First-principles data

Formula  Space group  System  Theory  Remark  Result
Ba2HgZnO4  P4/mmm  -  HSEsol  -  calculated minimum vertical band gap 2.285 eV
GeNi2Si  P21, No. 4  -  r2SCAN+rVV10  -  ΔHf -0.22 eV/atom
barium lead titanium oxide BaPbTi2O6  Pmm2, No. 25  -  DFT-r2SCAN  doubtful: it relaxed to a cell whose proportions differ from the given one's by over 8%  volume 12.9 Å^3/atom
scandium manganese aluminum carbide ScMn2AlC  P4/mmm, No. 123  spin polarisation off  DFT-PBEsol  -  N(E) within ~0.4 eV of EF 1.017 states/eV per atom; energy referenced to the solution from a ferromagnetic initial guess 87.72 meV per Mn atom